- (100) orthorhombic aluminum molybdate surface: r²SCAN ΔE_H* (anion site) 0.68 eV
- GdMg2Co in Cmcm, orthorhombic: r²SCAN B0 51 GPa
- (110) InRuO4 surface in I4_1md, tetragonal: r²SCAN surface formation energy 1.19 J/m2
- matlockite-type SrBrF in P4/nmm: HSE06+D3 calculated Eg 6.37 eV
- YInSe3 in Pnma: HSE06 calculated minimum direct band gap 1.33 eV, calculated fundamental gap including spin–orbit effects 1.17 eV
- orthorhombic lutetium molybdate: HSE06 net magnetization 0.00 μ_B/atom
- Zr3ZnO in Cmcm, orthorhombic: r²SCAN E_form -1.34 eV atom⁻¹
- La6Ir2Pt in P-31m, trigonal: r²SCAN net magnetization 0.00 μ_B/atom